First-principles data

crystal, space group, system, theory, remark, result
Pd2Al3, "P-3m1, trigonal", "vacancy on the Al sublattice (V_Al), Wyckoff multiplicity 1, site symmetry -3m.", RPBE + dilute-defect thermodynamics with r²SCAN vibrations, the same calculation in r2SCAN missed its lab check on diffusion in compounds, "lg c_d at thermal equilibrium, 400 °C, stoichiometric material, c_d per lattice site -12.6; log10 c_eq (per lattice site) at 400 °C, Al-rich by 0.2 at.% -12.9; log10 c_eq (per lattice site) at 400 °C, Pd-rich by 0.2 at.% -12.1"
Al2La, "Fd-3m, cubic", "lanthanum antisite on the aluminum site paired with aluminum interstitial, minimum-energy arrangement from the configurations searched", r²SCAN + dilute-defect thermodynamics with r²SCAN vibrations, not checked against measurements, "lg c_d at thermal equilibrium, 400 °C, stoichiometric material, c_d per lattice site -29.9; log10 c_eq (per lattice site) at 400 °C, Al-rich by 0.2 at.% -36.0; log10 c_eq (per lattice site) at 400 °C, La-rich by 0.2 at.% -21.6"
ZrSi, "Cmcm, orthorhombic", vacancy on the Si sublattice (V_Si), PBEsol + dilute-defect thermodynamics with r²SCAN vibrations, the same calculation in r2SCAN missed its lab check on diffusion in compounds, "lg c_d at thermal equilibrium, 400 °C, stoichiometric material, c_d per lattice site -17.7; log10 c_eq (per lattice site) at 400 °C, Si-rich by 0.2 at.% -26.5; log10 c_eq (per lattice site) at 400 °C, Zr-rich by 0.2 at.% -2.4"
Al8Mo3, "C2/m, monoclinic", "Al self-interstitial (Al_i), interstitial void site, not a split interstitial, lowest-energy configuration found, cell setting with β = 101°", PBEsol + dilute-defect thermodynamics with r²SCAN vibrations, not checked against measurements, "lg c_d at thermal equilibrium, 400 °C, stoichiometric material, c_d per lattice site -25.7; log10 c_eq (per lattice site) at 400 °C, Al-rich by 0.2 at.% -23.0; log10 c_eq (per lattice site) at 400 °C, Mo-rich by 0.2 at.% -28.2"
Cu2Al3, "P-3m1, trigonal", "antisite Cu on the Al sublattice (Cu_Al), Wyckoff multiplicity 1, site symmetry -3m.", PBEsol + dilute-defect thermodynamics with r²SCAN vibrations, not checked against measurements, "lg c_d at thermal equilibrium, 400 °C, stoichiometric material, c_d per lattice site -2.6; log10 c_eq (per lattice site) at 400 °C, Al-rich by 0.2 at.% -2.6; log10 c_eq (per lattice site) at 400 °C, Cu-rich by 0.2 at.% -2.5"
RuAl, "Pm-3m, cubic", "aluminum antisite on the ruthenium site paired with ruthenium interstitial, minimum-energy arrangement from the configurations searched", PBEsol + dilute-defect thermodynamics with r²SCAN vibrations, not checked against measurements; uses lower magnetic states in which it wasn't relaxed, "lg c_d at thermal equilibrium, 400 °C, stoichiometric material, c_d per lattice site -38.7; log10 c_eq (per lattice site) at 400 °C, Al-rich by 0.2 at.% -36.0; log10 c_eq (per lattice site) at 400 °C, Ru-rich by 0.2 at.% -41.4"
CoSi2, Fm-3m, "interstitial Si, in an open site, not as a dumbbell, lowest such form found", RPBE + dilute-defect thermodynamics with r²SCAN vibrations, not checked against measurements; the vibrations may not be converged with the k-points, "lg c_d at thermal equilibrium, 400 °C, stoichiometric material, c_d per lattice site -19.7; log10 c_eq (per lattice site) at 400 °C, Co-rich by 0.2 at.% -21.6; log10 c_eq (per lattice site) at 400 °C, Si-rich by 0.2 at.% -18.4"
Al3Ta, "I4/mmm, tetragonal", "Ta self-interstitial (Ta_i), Al-site Ta-Al dumbbell with approximate ⟨001⟩ orientation, Strukturbericht D0_22", PBEsol + dilute-defect thermodynamics with r²SCAN vibrations, not checked against measurements, "lg c_d at thermal equilibrium, 400 °C, stoichiometric material, c_d per lattice site -47.2; log10 c_eq (per lattice site) at 400 °C, Al-rich by 0.2 at.% -53.7; log10 c_eq (per lattice site) at 400 °C, Ta-rich by 0.2 at.% -42.2"
AuAl, "P21/m, monoclinic", "Al self-interstitial (Al_i), Al-Al dumbbell on Al's site, oriented about ⟨010⟩, cell with β = 92°", r²SCAN + dilute-defect thermodynamics with r²SCAN vibrations, not checked against measurements, "lg c_d at thermal equilibrium, 400 °C, stoichiometric material, c_d per lattice site -13.7; log10 c_eq (per lattice site) at 400 °C, Al-rich by 0.2 at.% -11.9; log10 c_eq (per lattice site) at 400 °C, Au-rich by 0.2 at.% -16.1"
Ni2Al3, "P-3m1, trigonal", "vacancy on the Al sublattice (V_Al), Wyckoff multiplicity 1, site symmetry -3m.", PBEsol + dilute-defect thermodynamics with r²SCAN vibrations, the same calculation in r2SCAN missed its lab check on diffusion in compounds, "lg c_d at thermal equilibrium, 400 °C, stoichiometric material, c_d per lattice site -21.7; log10 c_eq (per lattice site) at 400 °C, Al-rich by 0.2 at.% -22.4; log10 c_eq (per lattice site) at 400 °C, Ni-rich by 0.2 at.% -20.8"
Ti5Si3, P63/mcm, "interstitial Si, in an open site, not as a dumbbell, lowest such form found", r²SCAN + dilute-defect thermodynamics with r²SCAN vibrations, not checked against measurements; uses lower magnetic states in which it wasn't relaxed, "lg c_d at thermal equilibrium, 400 °C, stoichiometric material, c_d per lattice site -11.7; log10 c_eq (per lattice site) at 400 °C, Si-rich by 0.2 at.% -2.5; log10 c_eq (per lattice site) at 400 °C, Ti-rich by 0.2 at.% -17.5"
ZrAl, Cmcm, Al vacancy, PBEsol + dilute-defect thermodynamics with r²SCAN vibrations, the same calculation in r2SCAN missed its lab check on diffusion in compounds, "lg c_d at thermal equilibrium, 400 °C, stoichiometric material, c_d per lattice site -15.4; log10 c_eq (per lattice site) at 400 °C, Al-rich by 0.2 at.% -18.3; log10 c_eq (per lattice site) at 400 °C, Zr-rich by 0.2 at.% -12.6"